Relaxed structures from a DFT study of Ti on Ga's site near the interface of amorphous Al2O3 on amorphous InGaZnO4

They can include metastable forms and reference structures, such as a clean host or a free molecule. Learned potentials proposed many of the starting structures, and made any amorphous part.

A periodic cell (Al104Ga39In40O316TiZn40, charge +1), relaxed in HSE06:
540
Lattice="11 11 0 -11 11 0 0 0 25.6374" pbc="T T T"
O -3.412 9.423 0.224
O 7.59 9.489 0.196
O 0.261 20.892 0.212
Ga -2.681 3.723 0.275
O 0.245 9.861 0.258
Ti -2.78 14.726 0.4
In 2.595 3.933 0.47
In 2.593 14.969 0.509
O -5.308 7.173 0.636
O 5.687 7.277 0.627
Zn 6.873 11.231 0.625
Zn 3.497 11.558 0.649
Zn -4.173 11.133 0.661
Zn -7.429 11.502 0.675
O -2.002 5.296 1.04
Ga -5.302 16.419 1.025
In -0.026 6.099 1.138
In -7.421 7.524 1.085
In 3.566 7.534 1.053
O 1.396 7.686 1.1
In -1.597 9.027 1.092
Ga 5.684 16.298 1.089
In -0.058 17.12 1.149
O 1.383 18.681 1.101
In -1.597 20.073 1.053
O 3.86 5.393 1.234
O -4.866 14.159 1.151
O 5.797 14.224 1.179
O -2.102 16.258 1.151
O 3.828 16.405 1.319
O -1.913 2.66 1.599
Zn -0.005 2.858 1.596
O -7.665 9.75 1.568
O 3.329 9.82 1.571
O -7.854 13.209 1.611
O 2.978 13.212 1.634
O 0.413 0.933 1.712
O -1.961 13.709 1.659
Zn 0.019 13.814 1.68
Zn -9.541 9.627 1.809
Zn 1.458 9.622 1.834
O 0.318 11.89 1.766
O 0.953 4.429 2.154
O -5.342 11.271 2.215
O 0.834 15.47 2.215
O 5.814 11.283 2.311
O -1.331 7.467 2.528
O 8.838 10.534 2.501
O -1.309 18.496 2.508
O -2.185 10.461 2.599
Ga -5.132 13.046 2.555
Ga 5.831 13.101 2.569
O -4.625 16.58 2.824
O -4.6 5.561 2.865
Zn -2.554 5.745 2.892
Zn -2.561 16.828 3.043
O -6.651 7.694 3.096
O 4.292 7.7 3.051
Ga 10.402 11.275 3.088
Ga -0.618 11.213 3.18
In -6.682 9.868 3.44
In 4.285 9.875 3.446
Ga -8.089 12.997 3.409
Ga 2.853 13.01 3.446
Zn -2.125 2.84 3.515
O 0.437 9.652 3.514
O 0.44 20.707 3.49
Zn -2.123 13.768 3.63
O 1.107 6.666 3.658
O 1.119 17.711 3.719
O -3.801 12.902 3.816
O 7.187 13.035 3.805
Ga 1.404 4.831 3.934
O -6.329 13.638 3.858
O 4.609 13.65 3.873
Ga -0.208 18.958 3.939
Ga -0.229 7.893 3.958
Zn -5.95 15.64 3.971
Zn 5.012 15.675 3.998
Ga 1.338 15.861 3.991
In 7.396 10.9 4.127
O -8.061 11.321 4.093
O 2.908 11.328 4.121
O -1.71 4.545 4.244
O 1.702 2.971 4.342
Zn 2.901 7.095 4.262
In -4.933 7.342 4.336
In 6.007 7.32 4.268
In -3.485 10.852 4.333
O -1.697 15.495 4.282
Zn 2.944 18.093 4.302
O -4.918 9.407 4.396
O 6.046 9.372 4.379
O 1.624 13.985 4.353
O -0.854 1.447 4.48
O 3.261 5.157 4.538
O -0.89 12.393 4.558
O 3.213 16.144 4.574
O -3.091 17.865 4.943
Zn 1.636 10.13 5.041
Zn -9.345 10.166 5.032
O -3.087 6.925 5.113
O -7.989 8.819 5.144
O 3.016 8.8 5.13
O 8.76 10.071 5.501
Ga -5.257 13.358 5.524
Ga 5.697 13.391 5.512
O -4.764 15.152 5.496
O 6.177 15.187 5.533
Zn 0.169 2.922 5.66
O -0.314 8.041 5.741
O -2.159 10.071 5.732
Zn 0.135 13.875 5.686
O -0.38 19.087 5.727
O 0.89 4.868 5.84
O 6.567 11.86 5.926
O 0.845 15.886 5.902
In -2.734 4.999 5.963
In -2.745 15.985 5.973
O -5.958 6.822 6.125
O 5.106 6.809 6.12
O -4.33 11.889 6.058
In 2.817 4.005 6.337
In 2.785 15.021 6.387
In 9.792 11.527 6.498
In -2.352 19.218 6.53
O -6.841 13.299 6.557
O 4.132 13.302 6.584
Zn 0.331 6.479 6.728
In -2.242 8.193 6.717
O -10.163 10.716 6.719
Zn 0.286 17.537 6.725
O 0.907 10.699 6.758
In -1.147 11.482 6.805
In 3.914 8.264 6.937
O -1.244 2.589 7.032
In -7.098 8.307 6.958
Zn -8.229 11.918 7.12
Zn 2.756 11.902 7.11
O -1.258 13.577 7.103
O 1.519 2.517 7.178
O 1.497 13.517 7.198
O -6.808 10.393 7.329
O 4.186 10.36 7.303
Zn -5.358 5.381 7.386
O -1.54 6.213 7.387
Zn -5.352 16.391 7.411
O -1.626 17.314 7.354
O 1.817 7.621 7.598
O 1.728 18.692 7.629
In 6.382 10.809 7.663
O -3.561 4.418 7.791
O 7.063 8.796 7.775
In -4.55 10.818 7.793
O -3.567 15.437 7.802
O -3.935 8.796 7.859
Ga 0.877 9.219 7.895
Ga 0.833 20.311 7.941
O 3.998 4.483 7.973
O 3.995 15.474 8.009
O 8.445 11.412 8.148
O -2.527 11.415 8.429
O -0.827 8.876 8.488
In 8.099 13.543 8.508
Ga -6.596 13.722 8.543
In -2.92 13.573 8.559
Ga 4.42 13.698 8.562
O -4.928 12.908 8.661
O 6.089 12.877 8.659
O -0.845 20.077 8.697
In 0.257 3.014 8.797
In 0.254 14.046 8.818
Zn -2.416 5.479 9.028
O 4.234 8.301 9.035
Zn -2.465 16.562 9.015
O -6.788 8.319 9.054
O 3.354 12.135 9.102
O -7.662 12.186 9.112
Ga -7.1 10.219 9.214
Ga 3.908 10.187 9.196
O -5.085 6.095 9.278
O 5.946 6.099 9.305
O 1.992 9.726 9.345
O -9.004 9.776 9.36
O -0.032 12.068 9.449
O -0.027 1.092 9.536
O -1.549 3.764 9.644
Zn 2.27 7.56 9.583
In 6.322 8.143 9.633
O -1.54 14.86 9.645
Zn 2.262 18.587 9.589
In -4.69 8.115 9.674
O 5.729 10.36 9.787
O -5.323 10.415 9.867
O 1.661 3.918 10.006
In 9.382 10.918 9.992
O 1.646 14.925 10.044
Ga -1.013 7.926 10.091
Zn -9.324 11.524 10.133
Zn 1.676 11.505 10.068
O -2.658 7.04 10.222
O -2.67 18.102 10.241
Ga -0.995 18.935 10.204
Ga 4.723 5.295 10.405
O 0.488 6.944 10.411
O -6.48 14.438 10.373
O 4.495 14.426 10.379
Ga 4.697 16.281 10.361
O 0.494 17.941 10.437
In -1.602 11.215 10.457
Zn 6.153 12.219 10.559
Zn -4.957 12.349 10.571
O 8.099 12.486 10.594
O -3.022 12.735 10.683
O 3.24 6.425 10.779
O 3.21 17.404 10.78
Ga 2.856 3.045 11.182
Ga 2.849 14.035 11.195
O -1.26 9.362 11.29
O -1.244 20.397 11.363
In 1.177 5.334 11.608
In -1.799 2.832 11.738
O -8.826 12.439 11.704
O 2.151 12.417 11.665
In -1.836 14.071 11.719
In 1.202 16.354 11.655
O 3.406 9.367 11.848
O -7.601 9.334 11.851
O -5.562 5.915 12.027
Zn -3.441 6.257 11.965
Ga -6.774 7.5 11.989
Ga 4.239 7.522 11.999
O -5.093 8.458 11.956
O 5.917 8.476 11.994
Zn -3.485 17.383 12.005
O 5.442 5.935 12.062
O 5.26 12.217 12.24
O -0.048 3.683 12.266
O -5.772 12.217 12.276
O -0.04 14.706 12.318
O -2.877 4.506 12.404
Zn -5.978 10.318 12.36
Zn 5.008 10.331 12.431
O 2.838 4.276 12.514
O -0.904 12.027 12.519
O -2.895 15.65 12.47
O 2.813 15.231 12.565
O -0.87 1.087 12.814
Ga 0.902 12.252 12.979
Ga 0.953 1.288 13.056
Ga -1.2 8.903 13.092
O -2.697 7.744 13.219
Ga -1.194 19.989 13.176
Ga -8.7 9.104 13.335
Ga 2.286 9.113 13.316
O -2.686 18.8 13.274
O 0.546 8.271 13.42
Zn 4.352 15.89 13.434
Zn 4.347 4.892 13.461
O 3.26 7.371 13.522
O 3.265 18.338 13.525
O 0.549 19.301 13.471
O 0.589 5.613 13.652
Ga -5.039 13.03 13.702
Ga 5.938 13.039 13.699
O 0.567 16.644 13.683
Ga -4.311 8.423 13.766
Ga 6.696 8.466 13.813
O -3.179 13.209 13.772
O 7.786 13.182 13.796
O -9.418 10.769 13.885
O 1.501 10.751 13.873
O -5.122 14.828 14.036
O 5.877 14.845 14.035
Al -3.236 4.049 14.067
Al 0.064 3.995 14.051
O -4.734 10.177 14.064
O 6.245 10.211 14.098
Al 0.055 15.019 14.116
Al -3.266 15.099 14.099
O 1.018 2.54 14.35
O 0.83 13.421 14.352
O -1.492 9.968 14.559
Al 0.652 6.983 14.655
O 9.506 9.96 14.687
Al 0.642 18.011 14.704
In -1.69 12.083 14.762
In 9.31 12.08 14.817
O -1.545 3.809 14.853
O -1.587 14.839 14.873
O -3.518 5.569 15.047
O -7.87 9.23 15.113
O 3.095 9.253 15.101
O -3.546 16.612 15.077
O -5.258 7.589 15.218
O 5.731 7.634 15.249
Al -7.348 7.5 15.334
Al 3.635 7.53 15.334
O 4.128 5.721 15.355
O -5.657 12.452 15.384
O 5.303 12.461 15.379
O 4.124 16.685 15.364
O -0.804 7.252 15.593
Al 1.915 10.45 15.618
Al -9.019 10.47 15.613
Al -4.807 10.92 15.662
Al 6.179 10.955 15.696
O -0.777 18.272 15.702
O 3.09 3.426 15.84
Al -5.167 5.665 15.812
O 1.974 6.789 15.755
O 3.051 14.385 15.815
O 1.986 17.771 15.78
Al -5.181 16.735 15.858
Al -1.175 8.988 16.034
O 0.668 15.255 16.035
Al 1.427 2.542 16.093
O 0.684 4.28 16.124
Al 2.459 5.068 16.102
Al -2.356 6.496 16.057
Al 1.378 13.51 16.08
Al 2.45 16.036 16.092
Al -2.359 17.528 16.07
O -3.168 11.327 16.205
O 7.812 11.348 16.245
Al -1.153 20.015 16.186
O -2.815 8.259 16.348
O -8.723 12.016 16.309
O 2.213 11.992 16.307
O 0.529 20.7 16.348
O 8.173 8.267 16.377
O 0.458 9.667 16.361
Al -6.38 13.784 16.398
Al 4.581 13.763 16.416
O -0.448 1.888 16.484
O -0.514 12.875 16.494
Al -1.155 3.594 16.674
Al -1.215 14.577 16.677
O -5.454 9.741 16.789
O 5.525 9.777 16.816
O -5.252 15.132 16.78
O 5.742 15.094 16.787
Al -4.489 8.201 16.922
Al 6.502 8.244 16.948
O -2.054 5.161 17.207
O -2.073 16.165 17.207
O -7.035 7.664 17.307
O 3.96 7.685 17.3
O -2.945 13.828 17.27
O 8.091 13.836 17.251
O -4.332 6.378 17.353
O -4.362 17.413 17.395
Al -3.714 4.344 17.619
Al -3.728 15.356 17.631
O -8.221 10.202 17.727
O 2.72 10.172 17.71
Al -3.108 12.157 17.761
Al 7.891 12.188 17.791
O 2.535 5.232 17.872
Al -6.786 9.308 17.851
Al 4.183 9.331 17.858
O 4.265 12.935 17.928
O -6.671 12.966 17.918
O 2.49 16.189 17.872
Al 1.04 20.633 18.041
O 1.564 2.589 18.067
Al 0.985 9.576 18.072
Al 2.61 12.049 18.145
Al -8.322 12.085 18.133
O 1.515 13.58 18.053
Al 2.703 17.872 18.305
Al 2.751 6.891 18.354
O -0.848 20.145 18.415
O -0.66 3.526 18.504
O -0.81 9.079 18.544
O -0.681 14.539 18.494
O 1.361 18.982 18.5
Al -0.099 1.803 18.622
Al 1.163 4.319 18.634
O 1.383 7.951 18.583
O -4.514 11.523 18.644
Al -0.14 12.785 18.617
O -4.289 8.479 18.709
O 6.725 8.523 18.728
O 6.476 11.574 18.662
Al 1.129 15.288 18.68
O -10.125 11.216 18.832
O 0.844 11.2 18.812
O -1.702 11.806 18.754
O 9.329 11.842 18.75
O 0.123 5.754 18.91
O 0.134 16.779 18.927
Al -3.804 6.77 19.147
Al -1.536 5.055 19.216
Al -1.551 16.087 19.181
Al -3.792 17.82 19.151
Al -0.31 18.495 19.165
O -3.55 4.761 19.334
O -2.064 6.837 19.346
Al -0.304 7.44 19.287
O -3.516 15.789 19.334
O -2.045 17.885 19.274
Al -5.852 12.533 19.45
Al 5.084 12.526 19.473
O -6.444 9.365 19.65
O 4.546 9.371 19.64
Al -1.519 10.286 19.628
Al 9.481 10.319 19.616
Al -4.618 9.963 19.785
Al 6.37 10.001 19.797
O -7.601 11.922 19.873
O 3.314 11.893 19.893
O 3.401 17.733 19.935
O 3.506 6.744 19.955
O 1.915 4.25 20.338
O -5.084 6.395 20.341
O 0.475 1.928 20.441
O 5.997 6.425 20.398
O 0.391 12.894 20.416
O 5.941 13.833 20.448
O -4.973 13.851 20.408
O 1.777 15.203 20.407
O -3.002 10.106 20.486
O 7.999 10.193 20.487
Al -6.197 7.754 20.735
Al -10.038 11.213 20.712
Al 0.948 11.195 20.696
Al 4.867 7.793 20.752
O -8.914 9.793 20.842
O 2.041 9.757 20.839
Al 6.117 15.638 20.785
Al -4.774 15.665 20.81
O -1.228 4.697 20.943
Al -7.239 10.508 20.918
O -5.36 11.397 20.908
O 5.555 11.381 20.89
O -1.235 15.783 20.91
O 0.083 18.657 20.892
O 0.109 7.462 21.014
Al 3.722 10.473 20.951
Al 2.866 16.461 21.042
Al 2.99 5.474 21.059
O -0.571 10.34 21.064
O -0.562 21.384 21.055
Al 1.337 3.005 21.462
O -4.842 8.788 21.474
O 6.202 8.833 21.458
Al 1.113 13.979 21.534
O 4.308 15.588 21.639
Al -0.081 17.014 21.629
O 4.414 4.568 21.66
Al -4.379 12.761 21.738
Al 1.652 19.212 21.744
Al 0.077 5.761 21.804
Al 1.67 8.164 21.76
Al 6.563 12.702 21.802
O -7.434 8.178 22.011
O 3.618 8.297 21.994
O 1.854 6.287 22.138
Al -3.382 9.522 22.097
Al 7.592 9.667 22.122
O 1.678 17.27 22.077
O 8.229 13.362 22.23
O -3.835 4.857 22.292
O -2.711 13.282 22.311
O -3.727 15.811 22.317
Al -2.146 4.198 22.377
O -9.999 11.461 22.529
O 0.964 11.461 22.507
O -8.282 13.435 22.496
Al -1.959 15.133 22.453
O 0.486 3.983 22.621
O 2.55 13.538 22.58
O -7.124 10.911 22.721
O 3.82 10.998 22.749
O -0.016 14.633 22.703
Al -0.383 10.177 22.838
O -1.93 8.982 22.94
Al -6.831 14.344 22.915
Al 4.073 14.381 22.916
Al -0.403 21.251 22.852
O 9.05 9.115 22.983
O 6.994 11.154 23.005
O -1.17 17.055 23.01
O -1.201 5.893 23.09
O -3.889 11.032 23.066
O -5.366 13.352 23.1
O 5.548 13.404 23.112
O 0.779 8.834 23.271
Al -8.524 11.832 23.299
Al 2.4 11.883 23.311
O 0.743 19.848 23.259
O 5.092 6.519 23.542
O -5.974 6.435 23.614
Al -6.861 7.896 23.633
Al 4.161 7.954 23.616
Al -4.436 5.733 23.715
Al -5.631 10.804 23.671
Al 5.324 10.899 23.699
Al -4.38 16.772 23.671
Al -1.714 7.407 23.767
Al -2.567 12.23 23.754
Al 8.663 12.699 23.836
Al -1.714 18.506 23.756
O -1.07 11.364 24.149
O -1.682 3.514 24.173
O -3.417 7.125 24.188
O -5.624 9.111 24.22
O 5.363 9.19 24.213
O 9.982 11.531 24.155
O -3.398 18.182 24.191
Al 0.104 3.909 24.302
O -1.828 14.845 24.427
Al -0.026 14.839 24.416
O 2.841 8.053 24.749
O -6.899 14.419 24.687
O 4.038 14.5 24.685
O 2.824 19.035 24.759
Al 1.042 8.371 25.004
O -8.844 11.505 24.956
O 2.069 11.532 24.963
Al -5.268 13.573 25
Al 5.694 13.676 25.016
Al 1.04 19.383 24.999
O -4.321 4.582 25.099
Al 6.557 8.261 25.142
O -3.485 12.842 25.137
O -4.384 15.684 25.106
O 1.015 5.102 25.201
O -0.73 7.63 25.225
Al -4.442 8.185 25.176
O -5.815 11.771 25.154
O 5.159 11.841 25.211
O 7.481 12.966 25.162
O 0.972 16.028 25.227
O -0.744 18.639 25.243
O 0.585 2.546 25.311
O 0.383 13.466 25.387
Al 0.441 0.723 25.473
Al 0.353 11.67 25.506
